| Formula | Space group | System | Theory | Remark | Result |
|---|---|---|---|---|---|
| CH3O adsorbed on F-precovered Mo(321) with 10.8 F atoms per nm² | - | 1.11 nm² cell | rev-vdW-DF2 | this method missed its lab check on clean surfaces | ΔE_form with CH4, H2O and H2 gases as the energy reference -0.07 eV; E_ads − E_ads(clean surface), positive if weaker 0.76 eV |
| zinc-blende GaAs | F-43m | S on As's site next to a vacancy of Ga, charge 0, spin 1, about Cs symmetry, nucleus: As with 4 Ga at 2.45 to 2.48 Å, 4.09 Å from the atom with the most spin, mean of 2 alike | HSE06 | the ground state is unsure; the isotropic part lacks core polarization; in a test radical the isotropic part was over 25% off the all-electron value | ⁷⁵As hyperfine principal component A_1 (ordered by increasing magnitude) -0.26 MHz; principal HFCC A(⁷⁵As), intermediate in magnitude -0.79 MHz; largest-magnitude principal value of the ⁷⁵As hyperfine tensor 26.3 MHz |
| the aqueous conversion of [VO(C2H4NO2)(H2O)3]⁺ (distorted octahedral, doublet, ligand bound by 1 amine N and 1 carboxyl O) to [VO(C2H5NO2)(OH)(H2O)3]⁺ (octahedral, doublet, ligand bound by 1 carboxyl O, protonated at amine N) | - | balanced by liquid water; ligand, in any protonation state: glycinate | PBE0-D3(BJ)/SMD//B3LYP-D4 with no outer waters | not checked against measurements | standard free energy change ΔG° at 25 °C 21.8 kJ/mol |
| Al8SbAs7 | F-43m, no. 216 | Ni-on-Al substitution, an ordered alloy, on the 16e site with 3 As + 1 Sb neighbours at a mean 2.49 Å | r2SCAN with HSE06 band edges | this method missed its lab check | highest thermodynamically stable charge state 1 e; lowest stable defect charge state -1 e |
| ZrHfO4 | P21, no. 4 | Mn-on-Hf substitution, an ordered alloy | DD-RSH-CAM | - | closest manganese–oxygen distance, charge state -1 1.92 Å; Mn off-site displacement, q = -1 0.23 Å; closest manganese–oxygen distance, charge state -2 2.09 Å; Mn off-site displacement, q = -2 0.11 Å; closest manganese–oxygen distance, charge state -3 2.13 Å; Mn off-site displacement, q = -3 0.14 Å |
| B on Ru's site in amorphous Ru70Ta30 | - | mean over sites | PBEsol on r2SCAN geometries | not checked against measurements; a learned potential made the glass; sites were chosen for an easy hop of the host's atom | ΔE‡ for the hop into a neighboring Ru vacancy 0.60 eV |
| the aqueous cleavage of the Sc-N bond of ScCl2(H2O)-NHSc(OH)2(H2O) (a cluster model of ScN) by H2O2 (keeping its O-O bond) | - | 3 further explicit waters, etchant at 1 mol/L, a path on which the metal first binds the new group | PBE0-D3(BJ)/SMD//B3LYP-D4 | this method missed its lab check; in ωB97M-V/SMD it lies below a neighboring minimum, so is no barrier from that side; includes the metal's uptake of water; the metal may hold too few waters; forms with a further bridge, which can be much lower, were left out | ΔG of TS2 vs. separated reactants (H transfer, 25 °C) -82.4 kJ/mol |
| reaction Pt(acac)2(g) → Pt(s) + 3 C2H2(g) + 4 CO(g) + 4 H2(g) | - | acac: acetylacetonate | CCSD(T) with measured sublimation enthalpies | - | enthalpy of reaction at 298 K 8.67 eV |
| bare C54-TiSi2(001) | - | Cl atom (in Cl2MoO; bonded to Mo, and to Ti of the surface; Cl-Mo 2.44 Å, Cl-surface Ti 2.58 Å) of reacted MoOCl4 (split into Cl2Mo (on Si and Ti), O (on Si and Ti) and 2 × Cl (on Ti)), coverage 0.64 per nm² | r2SCAN ΔSCF on r2SCAN+rVV10 geometries | its lab check passed, but had no case like this; the thin slab distorts; the surface is metastable, as it has a lower form; other products may be lower | E_B(Cl 2p3/2) (E_F = 0, calibrated to one experimental line) 198.30 eV |
| Si–Si cleavage step in silicon wet etching by aqueous HF2⁻ with NH4⁺ (cluster model SiH(SiH3)(OH)-SiH3) | - | 3 further explicit waters, etchant at 1 mol/L, its parts already together, an alternative to the lowest path found, associative path | r2SCAN-D4/SMD//B3LYP-D4 | this method missed its lab check | overall free-energy barrier ΔG‡ (25 °C, largest climb from the reactants or any earlier minimum) 81.2 kJ/mol |
| amorphous Zn2SiO4 | - | reaction Zn-O + H2 → Zn-H + H-O of one molecule with one Zn-O bond, at one 1.94 Å bond picked as typical, with the attacked Zn bonded to 4 O, and the leaving O to 1 Si and 2 Zn at angles of 101° and 134° to the bond | PBE0-D3(BJ) on r2SCAN+rVV10 geometries | a learned potential made the glass; reducing the cations instead may be far more favourable | theoretical supercell bandgap at the Γ point in the transition state 4.74 eV; theoretical E_g (supercell, Γ, product state) 4.69 eV |
| Zn2SnO4 (P4122) with F on 6.25% of the O sites (3.1×10²¹ cm⁻³) | - | periodic array of neutral dopants, site beside 3 Zn and 1 Sn, at the undoped r2SCAN lattice, site symmetry 1, no spin-orbit coupling | r2SCAN | not checked against measurements; another form is close in energy, and other methods may prefer it | height of the Fermi level above the conduction band bottom in the undoped crystal with the same free-electron density and a uniform neutralising background 1.935 eV |
| amorphous phase of In-Ga-Zn-O with 10:1:1 cation stoichiometry | - | O atom (bonded to 4 In; 2.66 Å from the defect) at an O vacancy with one H 2.6 Å away (charge -1; as H on metal; the missing O was bonded to 3 In; the metals nearest to the vacant site are In at 1.9 Å, In at 2.2 Å, In at 2.3 Å, In at 2.9 Å and Zn at 3.2 Å) | r2SCAN | such values missed their lab check; a learned potential made the glass; it may ionize in a larger cell; metals trap two of the electrons, and in HSE06 such forms are almost never as stable as charge +1 | ¹⁷O quadrupolar coupling constant C_Q 3.85 MHz; η_Q 0.35 |
| wurtzite ZnO | P63mc, no. 186 | F-on-O substitution neighboring an Ag-on-Zn substitution, charge +1, spin 1/2, about Cs symmetry, nucleus: F with 3 Zn at 2.08 to 2.11 Å, part of the defect, 2.58 Å from the atom with the most spin | r2SCAN on HSE06 geometries | in a test radical the isotropic part was over 25% off the all-electron value | isotropic ¹⁹F hyperfine coupling constant -12.6 MHz; anisotropic hf coupling A_aniso of ¹⁹F (A∥ = A_iso + 2A_aniso) 2.77 MHz |
| Re | P63/mmc, no. 194 | diffusion of interstitial F, at the highest saddle for diffusion in three dimensions, F next to 4 Re | r2SCAN | - | minimum F-Re distance 2.00 Å; distance between the F atom and the closest Re site of the perfect lattice 1.53 Å; jump length λ of the fluorine atom 1.62 Å |
| AlOs | Pm-3m, no. 221 | titanium impurity atoms dissolved, rich limits set by the pure elements or spontaneous vacancies, ignoring other compounds | PBEsol on r2SCAN geometries | the same calculation in r2SCAN missed its lab check | Q (V_Al mechanism, equilibrium, Os-rich, from the most stable site) 6.70 eV; Q (V_Al mechanism, equilibrium, Al-rich, from the most stable site) 7.43 eV |